Simulation summary

We ran r²SCAN+D3(BJ)-ATM on the Si_C defect (next to 6 Ti) in hafnium titanium gallium carbide (HfTiGaC) (space group P-3m1) (site fraction 1/8) and found that its average DOS within approximately ±0.4 eV of the Fermi level is 0.359 states/eV per atom.

We ran DFT-HSE06 on the He_i^{×} defect in Hf4SiN3 (space group P6_3/mmc) (64-atom host supercell) and found that its average DOS within approximately ±0.4 eV of the Fermi level is 0.288 states/eV per atom.

We ran DFT-HSE06 on the W_Au defect in Au (space group Fm-3m) (site fraction 1/27) and found that its average DOS within approximately ±0.4 eV of the Fermi level is 0.366 states/eV per atom.

We ran r²SCAN+D3(BJ) on an orthorhombic perovskite CaVO3(100) slab (film 8.0 angstroms in thickness) and found that its average DOS within approximately ±0.4 eV of the Fermi level is 0.177 states/eV per atom, its spin polarization near the Fermi level is 97.77 % and its max. atomic spin moment ms is 1.263 Bohr magnetons.

When the V_Ti^{×} defect in titanium tungsten nitride (Ti2W2N3) (space group I4/mmm) (35-atom host supercell) is calculated with DFT-r2SCAN, the average DOS within approximately ±0.4 eV of the Fermi level is 0.374 states/eV per atom.

When Bi substituting for Nb (site 1 of 2) in TaNb2N3 (space group P-3m1) (1 in 16) is calculated with SG4, the average DOS within approximately ±0.4 eV of the Fermi level is 0.236 states/eV per atom.

When the V_Y^{×} defect in yttrium scandium zirconium antimonide (YSc2ZrSb2) (space group I4mm) (30-atom host supercell) is calculated with DFT-PBEsol, the average DOS within approximately ±0.4 eV of the Fermi level is 1.101 states/eV per atom.

We ran DFT (LDA) on the V_Ga^{×} defect (site 3 of 5) in calcium gallium germanide (Ca2Ga7Ge) (space group P-4m2) (30-atom host supercell) and found that its average DOS within approximately ±0.4 eV of the Fermi level is 0.314 states/eV per atom.

We ran vdW-DF2 on Ca2Rh4NiB4 (space group Fmmm) and found that its average DOS within approximately ±0.4 eV of the Fermi level is 0.198 states/eV per atom.

When the H_i^{×} defect in Co-Pd-Cu compound CoPd9Cu2 (space group P4/mmm) (48-atom host supercell) is calculated with N12 (remark: not the ground state), the average DOS within approximately ±0.4 eV of the Fermi level is 1.155 states/eV per atom, the spin polarization near the Fermi level is -27.75 % and the max. atomic spin moment ms is 1.936 Bohr magnetons.

When a neutral Sr vacancy (site 1 of 2) in Sr3ZrFe2O9 (space group P-3m1) (45-atom cell) is calculated with DFT-HSE06, the average DOS within approximately ±0.4 eV of the Fermi level is 0.101 states/eV per atom, the spin polarization near the Fermi level is 82.41 %, the total spin magnetic moment of the cell is 22 Bohr magnetons and the max. atomic spin moment ms is 3.454 Bohr magnetons.

When the Co_Fe defect in Ti-Fe-Ir compound Ti2FeIr (space group P4/mmm) (site fraction 1/8) is calculated with DFT-PBEsol, the average DOS within approximately ±0.4 eV of the Fermi level is 0.786 states/eV per atom, the spin polarization near the Fermi level is 27.63 %, the total spin magnetic moment of the cell is 5.637 Bohr magnetons and the max. atomic spin moment ms is 1.184 Bohr magnetons.

We ran MN12-L on Ag substituting for Pt (site 1 of 2) in RhPt4Cu7 (space group P-3m1) (6.25% Ag) and found that its average DOS within approximately ±0.4 eV of the Fermi level is 0.516 states/eV per atom.

We ran HSE06+D3(BJ) on a neutral Zr vacancy (site 1 of 2) in HfZr2PtTe8 (space group P3m1) (36-atom cell) and found that its average DOS within approximately ±0.4 eV of the Fermi level is 0.299 states/eV per atom.

We ran HSE03+SOC on the Zn_Ca defect in calcium aluminum oxide (Ca3AlO) (space group Pm-3m) (site fraction 1/24) and found that its average DOS within approximately ±0.4 eV of the Fermi level is 0.425 states/eV per atom.

We ran HISS on the Ir_Rh^{×} defect in Ir-Rh compound Ir3Rh (space group P4/mmm) (32-atom host supercell) and found that its average DOS within approximately ±0.4 eV of the Fermi level is 0.680 states/eV per atom.

We ran DFT-PBEsol on the Sc-Mn-Pd compound ScMnPd6 (space group P4/mmm) and found that its average DOS within approximately ±0.4 eV of the Fermi level is 0.815 states/eV per atom, its spin polarization near the Fermi level is 4.99 % and its max. atomic spin moment ms is 3.852 Bohr magnetons.

We ran HISS on Pd substituting for Pt in Ta4Pt (space group I4/m) (1 in 5) and found that its average DOS within approximately ±0.4 eV of the Fermi level is 0.554 states/eV per atom.

When Hf substituting for Y in YSc2Pd4In (space group R-3m) (1 in 4) is calculated with PBEsol+SOC, the average DOS within approximately ±0.4 eV of the Fermi level is 0.582 states/eV per atom.

When the V_Ni^{×} defect (site 1 of 2) in Ta-Ni-Ga compound TaNi6Ga (space group P-6m2) (24-atom host supercell) is calculated with SOGGA, the average DOS within approximately ±0.4 eV of the Fermi level is 0.638 states/eV per atom.

We ran rev-vdW-DF2 on barium platinum antimonide (BaPt2Sb2) (space group C2/m) and found that its average DOS within approximately ±0.4 eV of the Fermi level is 0.506 states/eV per atom.

When the V_Sr^{×} defect in Sr-Ag-Zn-Sn compound Sr2Ag3Zn4Sn (space group P-4m2) (30-atom host supercell) is calculated with BEEF-vdW, the average DOS within approximately ±0.4 eV of the Fermi level is 0.420 states/eV per atom.

We ran DFT-HSE06 on Au substituting for Pd (10-fold site) in Ti3Co2Pd2As4 (space group Pm) (1 in 6) and found that its average DOS within approximately ±0.4 eV of the Fermi level is 0.306 states/eV per atom.

We ran vdW-DF2 on the La-In-Sn compound La12InSn3 (space group P4/mmm) and found that its average DOS within approximately ±0.4 eV of the Fermi level is 1.296 states/eV per atom.

When the W_Ru defect in B2 RuAl (site fraction 1/32) is calculated with TM, the average DOS within approximately ±0.4 eV of the Fermi level is 0.719 states/eV per atom.

When TaSn3S4Se4 (space group P2/m) is calculated with HISS, the average DOS within approximately ±0.4 eV of the Fermi level is 0.135 states/eV per atom.

When the As_Al defect in D0c Pt3Al (site fraction 1/8) is calculated with rVV10, the average DOS within approximately ±0.4 eV of the Fermi level is 0.477 states/eV per atom.

We ran DFT-HSE06 on ordered CuTe0.5S0.5 (space group P2_1) and found that its average DOS within approximately ±0.4 eV of the Fermi level is 0.115 states/eV per atom.

We ran mBEEF on Bi substituting for Sn in a sheet of TiNiSnS3 (1 in 6) and found that its average DOS within approximately ±0.4 eV of the Fermi level is 0.322 states/eV per atom.

When the Si_As defect in La4SnAsS2 (space group P2/m) (site fraction 1/4) is calculated with DFT-PBEsol, the average DOS within approximately ±0.4 eV of the Fermi level is 0.411 states/eV per atom.

We ran DFT-PBEsol on magnesium iridium copper boride (Mg2Ir5CuB2) (space group P4/mbm) (remark: doubtful) and found that its average DOS within approximately ±0.4 eV of the Fermi level is 0.517 states/eV per atom.

When the V_Mg^{×} defect (next to 2 In and 10 Mg) in Mg-In compound Mg8In (space group I4/mmm) (27-atom host supercell) is calculated with DFT (LDA), the average DOS within approximately ±0.4 eV of the Fermi level is 0.439 states/eV per atom.